Relaxed structures from a DFT study of the N vacancy at the perfect basal screw dislocation in AlN (P63mc)

They can include metastable forms and reference structures, such as a clean host or a free molecule. Learned potentials proposed many of the starting structures, and made any amorphous part.

The defect in the perfect supercell (Al288N287, net moment 1 μB), relaxed in r2SCAN:
575
Lattice="16.144 -14.9349 0 16.144 14.9349 0 0 0 12.4276" pbc="T T T"
N 12.555 -8.072 0
N 23.319 -8.075 0
Al 8.969 -7.485 0.002
Al 14.349 -7.481 -0.001
N 8.97 -5.585 0.004
N 14.349 -5.581 0
N 25.114 -5.585 -0.001
Al 7.176 -4.998 0.006
Al 12.556 -4.993 0.002
Al 17.938 -4.995 -0.001
N 7.172 -3.097 0.006
N 12.555 -3.094 0.002
N 17.938 -3.095 0
N 23.321 -3.095 -0.001
Al 8.966 -2.506 0.005
Al 14.349 -2.505 0.001
Al 19.732 -2.506 -0.001
N 8.958 -0.606 0
N 14.348 -0.605 0.001
N 19.731 -0.606 0
Al 7.16 -0.017 0.003
Al 12.553 -0.016 0.001
Al 17.937 -0.017 0.001
Al 23.32 -0.018 -0.001
N 12.555 1.884 0.001
N 17.937 1.883 0.001
N 23.32 1.882 0
Al 8.966 2.472 0.001
Al 14.349 2.473 0.001
Al 19.731 2.471 0.001
Al 25.114 2.471 -0.001
N 8.967 4.372 0
N 14.35 4.373 0.001
N 19.732 4.371 0.003
N 25.114 4.371 0
Al 7.173 4.959 0.001
Al 12.556 4.962 0.001
Al 17.937 4.96 0.002
Al 23.32 4.958 0.001
N 12.558 6.863 0
N 17.939 6.86 0.003
N 23.321 6.857 0.001
Al 8.969 7.45 -0.001
Al 19.733 7.445 0.005
Al 14.352 7.453 0.002
N 19.737 9.345 0.013
N 14.354 9.353 0.002
Al 12.56 9.941 -0.001
Al 17.951 9.947 0.005
N 17.972 11.863 0.001
Al 3.64 -2.512 0.084
N 15.245 -13.048 1.548
Al 20.626 -9.974 1.546
N 0.949 -0.585 1.5
N 27.807 -0.606 1.55
Al 4.487 -0.111 1.545
Al 31.416 -0.011 1.532
N 4.468 1.818 1.522
Al 6.266 2.451 1.545
N 15.266 11.851 1.547
Al 17.063 12.448 1.545
Al 17.032 -12.451 1.552
N 11.66 -10.562 1.552
N 17.037 -10.553 1.553
Al 15.245 -9.968 1.551
N 9.866 -8.075 1.556
N 15.246 -8.069 1.552
N 20.628 -8.075 1.55
Al 11.659 -7.483 1.554
Al 17.041 -7.485 1.551
Al 22.422 -7.484 1.552
N 6.293 -5.603 1.562
N 11.66 -5.583 1.555
N 17.041 -5.584 1.553
N 22.423 -5.584 1.552
Al 9.866 -4.996 1.558
Al 15.247 -4.994 1.554
Al 20.629 -4.995 1.552
Al 26.012 -4.995 1.552
N 4.518 -3.161 1.615
N 9.865 -3.095 1.558
N 15.247 -3.094 1.554
N 20.629 -3.095 1.553
N 26.013 -3.095 1.552
Al 6.291 -2.523 1.571
Al 11.658 -2.505 1.556
Al 17.04 -2.505 1.554
Al 22.423 -2.506 1.552
Al 27.807 -2.505 1.551
N 6.301 -0.622 1.569
N 11.656 -0.605 1.554
N 17.04 -0.606 1.554
N 22.423 -0.606 1.553
Al 9.861 -0.018 1.555
Al 15.245 -0.017 1.554
Al 20.629 -0.018 1.554
Al 26.012 -0.017 1.552
N 9.863 1.882 1.554
N 15.246 1.883 1.555
N 20.628 1.882 1.555
N 26.011 1.882 1.552
Al 11.657 2.472 1.554
Al 17.04 2.471 1.555
Al 22.423 2.47 1.554
Al 27.804 2.473 1.551
N 6.269 4.356 1.55
N 11.659 4.372 1.554
N 17.04 4.371 1.555
N 22.423 4.371 1.556
Al 9.865 4.961 1.553
Al 15.247 4.962 1.555
Al 20.629 4.958 1.557
Al 26.01 4.96 1.554
N 9.867 6.861 1.552
N 15.249 6.863 1.554
N 20.63 6.859 1.56
Al 22.43 7.438 1.559
Al 11.661 7.452 1.553
Al 17.043 7.452 1.555
N 11.662 9.352 1.553
N 17.048 9.355 1.552
Al 15.255 9.947 1.552
Al 20.64 9.896 1.578
N 17.936 -13.053 3.098
Al 14.35 -12.462 3.102
N 14.349 -10.561 3.104
N 19.734 -10.578 3.095
Al 12.556 -9.973 3.106
Al 17.94 -9.974 3.103
N 12.556 -8.073 3.108
N 17.94 -8.074 3.105
N 23.318 -8.078 3.103
Al 8.971 -7.487 3.111
Al 14.35 -7.482 3.106
Al 19.732 -7.483 3.103
N 8.974 -5.588 3.113
N 14.35 -5.582 3.107
N 19.732 -5.583 3.105
N 25.114 -5.585 3.105
Al 7.18 -5.003 3.117
Al 12.556 -4.994 3.109
Al 17.938 -4.995 3.106
Al 23.32 -4.995 3.105
N 7.187 -3.104 3.124
N 12.555 -3.094 3.11
N 17.938 -3.095 3.107
N 23.321 -3.095 3.106
N 28.709 -3.092 3.103
Al 3.594 -2.525 3.128
Al 8.974 -2.507 3.116
Al 14.349 -2.505 3.108
Al 19.732 -2.506 3.106
Al 25.115 -2.506 3.105
N 3.589 -0.623 3.121
N 8.974 -0.607 3.114
N 14.348 -0.606 3.108
N 19.731 -0.606 3.107
N 25.115 -0.607 3.105
N 30.512 -0.602 3.089
Al 1.803 -0.016 3.089
Al 7.182 -0.019 3.119
Al 12.554 -0.017 3.109
Al 17.937 -0.017 3.108
Al 23.321 -0.018 3.106
Al 28.711 -0.017 3.099
N 7.17 1.879 3.103
N 12.555 1.883 3.108
N 17.937 1.883 3.108
N 23.32 1.882 3.107
N 28.702 1.883 3.104
Al 3.587 2.452 3.087
Al 8.965 2.471 3.106
Al 14.349 2.472 3.108
Al 19.731 2.471 3.109
Al 25.114 2.47 3.106
N 8.967 4.371 3.105
N 14.35 4.372 3.108
N 19.731 4.371 3.11
N 25.114 4.37 3.108
Al 7.171 4.955 3.102
Al 12.556 4.962 3.107
Al 17.936 4.958 3.109
Al 23.321 4.956 3.111
N 12.558 6.863 3.106
N 17.935 6.857 3.11
N 23.322 6.854 3.114
Al 8.968 7.449 3.105
Al 19.73 7.438 3.118
Al 14.352 7.453 3.107
N 19.728 9.332 3.126
N 14.355 9.354 3.104
Al 12.561 9.942 3.105
Al 17.94 9.937 3.111
N 17.941 11.838 3.106
Al 14.361 12.432 3.1
N 0.901 -0.605 4.644
N 4.484 1.879 4.649
N 15.248 -13.05 4.655
Al 17.042 -12.462 4.653
N 11.66 -10.563 4.659
N 17.041 -10.562 4.655
Al 15.247 -9.972 4.656
Al 20.628 -9.978 4.651
N 9.867 -8.075 4.664
N 15.247 -8.072 4.659
N 20.628 -8.077 4.655
Al 11.66 -7.484 4.662
Al 17.041 -7.483 4.657
Al 22.422 -7.487 4.657
N 6.28 -5.59 4.669
N 11.661 -5.584 4.663
N 17.041 -5.583 4.659
N 22.423 -5.586 4.658
Al 9.867 -4.996 4.666
Al 15.247 -4.994 4.661
Al 20.629 -4.995 4.658
Al 26.012 -4.995 4.658
N 4.489 -3.104 4.68
N 9.868 -3.096 4.669
N 15.246 -3.094 4.662
N 20.63 -3.095 4.659
N 26.014 -3.095 4.657
Al 6.282 -2.512 4.671
Al 11.661 -2.505 4.665
Al 17.04 -2.505 4.661
Al 22.424 -2.506 4.659
Al 27.809 -2.505 4.656
N 6.281 -0.611 4.668
N 11.66 -0.605 4.664
N 17.039 -0.605 4.661
N 22.423 -0.606 4.659
N 27.81 -0.606 4.653
Al 4.49 -0.02 4.663
Al 9.867 -0.016 4.666
Al 15.245 -0.017 4.662
Al 20.628 -0.018 4.661
Al 26.014 -0.018 4.657
Al 31.396 -0.015 4.651
N 9.863 1.884 4.661
N 15.245 1.883 4.662
N 20.628 1.882 4.662
N 26.011 1.882 4.659
Al 6.277 2.471 4.658
Al 11.658 2.473 4.661
Al 17.039 2.471 4.662
Al 22.422 2.469 4.662
Al 27.804 2.472 4.657
N 6.278 4.37 4.658
N 11.659 4.373 4.66
N 17.04 4.371 4.663
N 22.423 4.369 4.664
Al 9.864 4.961 4.659
Al 15.246 4.962 4.662
Al 20.629 4.956 4.665
Al 26.01 4.96 4.662
N 9.866 6.861 4.658
N 15.247 6.862 4.661
N 20.63 6.854 4.669
Al 17.041 7.45 4.663
Al 22.423 7.445 4.666
Al 11.66 7.451 4.659
N 11.662 9.352 4.658
N 17.042 9.35 4.663
Al 15.249 9.941 4.661
Al 20.63 9.932 4.672
N 15.251 11.841 4.657
Al 17.044 12.43 4.658
N 17.937 -13.051 6.205
Al 14.35 -12.461 6.208
N 14.35 -10.561 6.209
N 19.731 -10.562 6.206
Al 12.556 -9.972 6.212
Al 17.937 -9.971 6.208
N 12.556 -8.072 6.215
N 17.938 -8.072 6.211
N 23.32 -8.073 6.21
Al 8.969 -7.485 6.217
Al 14.35 -7.482 6.212
Al 19.732 -7.484 6.209
N 8.969 -5.585 6.219
N 14.35 -5.582 6.214
N 19.732 -5.584 6.211
N 25.115 -5.584 6.212
Al 7.176 -4.997 6.222
Al 12.556 -4.994 6.217
Al 17.938 -4.994 6.212
Al 23.321 -4.996 6.211
N 7.176 -3.097 6.227
N 12.555 -3.094 6.219
N 17.938 -3.094 6.214
N 23.321 -3.096 6.212
N 28.703 -3.094 6.211
Al 3.589 -2.507 6.225
Al 8.968 -2.506 6.221
Al 14.349 -2.505 6.216
Al 19.732 -2.506 6.213
Al 25.116 -2.507 6.211
N 3.588 -0.607 6.209
N 8.968 -0.606 6.219
N 14.348 -0.605 6.217
N 19.731 -0.606 6.214
N 25.115 -0.607 6.21
N 30.496 -0.604 6.204
Al 1.794 -0.017 6.204
Al 7.176 -0.017 6.221
Al 12.553 -0.016 6.219
Al 17.937 -0.017 6.215
Al 23.321 -0.018 6.213
Al 28.702 -0.016 6.209
N 7.173 1.883 6.212
N 12.554 1.884 6.216
N 17.937 1.883 6.216
N 23.32 1.881 6.215
N 28.7 1.884 6.211
Al 3.586 2.474 6.202
Al 8.967 2.473 6.215
Al 14.349 2.473 6.215
Al 19.731 2.471 6.216
Al 25.113 2.471 6.213
N 8.968 4.373 6.213
N 14.349 4.373 6.215
N 19.731 4.37 6.218
N 25.113 4.371 6.215
Al 7.175 4.962 6.211
Al 12.556 4.962 6.214
Al 17.937 4.96 6.216
Al 23.319 4.96 6.217
N 12.557 6.862 6.213
N 17.937 6.86 6.217
N 23.32 6.859 6.22
Al 19.732 7.448 6.221
Al 8.97 7.451 6.212
Al 14.351 7.451 6.215
N 19.731 9.347 6.225
N 14.352 9.351 6.214
Al 12.558 9.941 6.213
Al 17.939 9.94 6.218
N 17.938 11.84 6.214
Al 14.353 12.431 6.21
N 15.245 -13.049 7.761
Al 17.038 -12.46 7.757
N 11.658 -10.561 7.765
N 17.039 -10.559 7.76
Al 15.246 -9.97 7.763
Al 20.628 -9.968 7.759
N 9.865 -8.073 7.771
N 15.246 -8.07 7.766
N 20.629 -8.07 7.762
Al 11.658 -7.482 7.768
Al 17.04 -7.48 7.763
Al 22.423 -7.482 7.764
N 6.279 -5.584 7.776
N 11.658 -5.582 7.77
N 17.041 -5.581 7.765
N 22.424 -5.583 7.765
Al 9.864 -4.993 7.773
Al 15.247 -4.993 7.767
Al 20.629 -4.995 7.765
Al 26.012 -4.995 7.766
N 4.484 -3.098 7.78
N 9.861 -3.092 7.777
N 15.246 -3.093 7.769
N 20.629 -3.095 7.766
N 26.012 -3.095 7.766
Al 6.274 -2.504 7.777
Al 11.656 -2.505 7.772
Al 17.041 -2.506 7.768
Al 22.424 -2.507 7.766
Al 27.806 -2.506 7.765
N 0.895 -0.602 7.757
N 6.274 -0.604 7.771
N 11.653 -0.605 7.773
N 17.04 -0.606 7.768
N 22.423 -0.607 7.766
N 27.803 -0.606 7.761
Al 4.484 -0.013 7.758
Al 9.857 -0.016 7.776
Al 15.246 -0.016 7.769
Al 20.629 -0.018 7.768
Al 26.01 -0.017 7.764
Al 31.39 -0.015 7.76
N 4.482 1.887 7.756
N 9.863 1.883 7.769
N 15.246 1.884 7.769
N 20.628 1.882 7.769
N 26.009 1.883 7.766
Al 6.276 2.475 7.765
Al 11.658 2.473 7.769
Al 17.04 2.472 7.769
Al 22.422 2.471 7.768
Al 27.802 2.474 7.763
N 6.278 4.375 7.764
N 11.659 4.373 7.768
N 17.04 4.372 7.77
N 22.422 4.371 7.77
Al 9.865 4.962 7.767
Al 15.246 4.962 7.769
Al 20.628 4.961 7.771
Al 26.009 4.962 7.768
N 9.866 6.862 7.766
N 15.247 6.862 7.768
N 20.628 6.861 7.774
Al 11.66 7.451 7.767
Al 17.041 7.451 7.77
Al 22.423 7.451 7.773
N 11.662 9.351 7.767
N 17.042 9.35 7.771
Al 15.249 9.941 7.768
Al 20.629 9.939 7.777
N 15.248 11.841 7.765
Al 17.041 12.433 7.767
N 17.934 -13.043 9.312
Al 14.345 -12.458 9.313
N 14.348 -10.559 9.316
N 19.728 -10.549 9.31
Al 12.554 -9.971 9.319
Al 17.935 -9.963 9.312
N 12.555 -8.071 9.321
N 17.937 -8.066 9.316
N 23.32 -8.07 9.318
Al 8.967 -7.482 9.324
Al 14.349 -7.481 9.319
Al 19.732 -7.483 9.317
N 8.965 -5.581 9.326
N 14.349 -5.581 9.32
N 19.733 -5.583 9.319
N 25.115 -5.583 9.32
Al 7.171 -4.989 9.331
Al 12.555 -4.993 9.323
Al 17.938 -4.995 9.32
Al 23.32 -4.996 9.32
N 7.163 -3.085 9.339
N 12.555 -3.093 9.324
N 17.938 -3.095 9.321
N 23.321 -3.096 9.32
N 28.703 -3.095 9.319
Al 3.583 -2.504 9.33
Al 8.96 -2.503 9.33
Al 14.349 -2.505 9.322
Al 19.732 -2.506 9.32
Al 25.115 -2.506 9.319
N 3.578 -0.613 9.29
N 8.948 -0.602 9.332
N 14.348 -0.605 9.323
N 19.732 -0.606 9.321
N 25.114 -0.607 9.319
N 30.487 -0.605 9.31
Al 1.792 -0.01 9.316
Al 7.147 -0.012 9.336
Al 12.553 -0.016 9.324
Al 17.937 -0.017 9.322
Al 23.32 -0.018 9.32
Al 28.697 -0.016 9.315
N 7.173 1.886 9.318
N 12.555 1.884 9.322
N 17.937 1.883 9.322
N 23.319 1.882 9.321
N 28.697 1.885 9.316
Al 3.582 2.49 9.303
Al 8.967 2.473 9.321
Al 14.349 2.473 9.323
Al 19.731 2.471 9.322
Al 25.113 2.472 9.32
N 8.968 4.373 9.32
N 14.35 4.373 9.323
N 19.731 4.371 9.324
N 25.112 4.372 9.321
Al 7.176 4.965 9.318
Al 12.556 4.962 9.322
Al 17.938 4.962 9.323
Al 23.319 4.961 9.323
N 12.557 6.862 9.321
N 17.938 6.864 9.325
N 23.318 6.861 9.326
Al 8.97 7.452 9.319
Al 14.351 7.452 9.322
Al 19.733 7.452 9.328
N 14.353 9.351 9.322
N 19.734 9.355 9.333
Al 12.559 9.94 9.32
Al 17.939 9.942 9.323
N 17.937 11.839 9.32
Al 14.353 12.43 9.319
N 0.868 -0.612 10.845
N 4.491 1.924 10.85
N 15.241 -13.046 10.865
Al 17.028 -12.442 10.857
N 11.659 -10.561 10.873
N 17.036 -10.547 10.864
Al 15.242 -9.966 10.87
Al 20.628 -9.976 10.87
N 9.865 -8.073 10.876
N 15.244 -8.067 10.873
N 20.628 -8.074 10.871
Al 11.659 -7.482 10.875
Al 17.04 -7.483 10.872
Al 22.422 -7.486 10.873
N 6.274 -5.582 10.882
N 11.658 -5.583 10.876
N 17.041 -5.583 10.873
N 22.423 -5.585 10.873
Al 9.865 -4.993 10.878
Al 15.247 -4.994 10.874
Al 20.629 -4.995 10.873
Al 26.012 -4.995 10.873
N 4.47 -3.076 10.903
N 9.863 -3.094 10.879
N 15.246 -3.094 10.875
N 20.629 -3.095 10.874
N 26.012 -3.095 10.873
Al 6.261 -2.487 10.893
Al 11.657 -2.504 10.877
Al 17.041 -2.506 10.874
Al 22.423 -2.506 10.873
Al 27.806 -2.505 10.873
N 6.211 -0.586 10.897
N 11.654 -0.604 10.876
N 17.04 -0.606 10.875
N 22.423 -0.607 10.874
N 27.805 -0.605 10.871
Al 4.377 0.028 10.876
Al 9.859 -0.015 10.878
Al 15.246 -0.016 10.876
Al 20.629 -0.018 10.874
Al 26.011 -0.017 10.873
Al 31.378 -0.012 10.863
N 9.863 1.885 10.875
N 15.246 1.884 10.876
N 20.628 1.882 10.875
N 26.01 1.883 10.873
Al 6.283 2.481 10.869
Al 11.658 2.473 10.876
Al 17.04 2.472 10.875
Al 22.422 2.47 10.874
Al 27.803 2.474 10.871
N 6.282 4.38 10.871
N 11.659 4.373 10.875
N 17.041 4.372 10.876
N 22.422 4.37 10.876
Al 9.864 4.962 10.874
Al 15.247 4.963 10.876
Al 20.629 4.959 10.877
Al 26.009 4.962 10.874
N 9.866 6.862 10.873
N 15.249 6.864 10.876
N 20.629 6.859 10.879
Al 11.66 7.451 10.874
Al 17.043 7.454 10.879
Al 22.421 7.451 10.879
N 11.662 9.351 10.874
N 17.047 9.357 10.882
Al 15.25 9.941 10.876
Al 20.625 9.945 10.89
N 15.253 11.839 10.874
Al 17.048 12.432 10.872
Al 1.838 0.035 12.329
N 17.91 -13.005 12.419
Al 14.349 -12.458 12.422
N 14.349 -10.558 12.424
N 19.731 -10.567 12.424
Al 12.555 -9.972 12.426
Al 17.936 -9.976 12.424
N 17.938 -8.073 12.425
Al 19.731 -7.485 12.424
N 19.732 -5.584 12.426
Al 23.32 -4.995 12.426
N 28.706 -3.093 12.426
Al 25.115 -2.506 12.426
N 25.114 -0.606 12.426
N 30.496 -0.602 12.421
Al 28.702 -0.015 12.425
N 7.173 1.881 12.423
N 28.7 1.885 12.424
Al 3.575 2.461 12.406
Al 14.357 12.433 12.424
